crystal & space group & case & theory & remark & ΔE$_{sub}$ [eV] \\
\hline
Mo$_5$Hf$_5$Ge$_6$ & #150 & aluminum substitutional on germanium (next to 2 Ge, 5 Hf and 4 Mo), 1/12 substitution & r2SCAN & - & 0.4 \\
AgPdBa & #187 & platinum substitutional on silver, 1/12 substitution & HSE06 & doubtful & -0.7 \\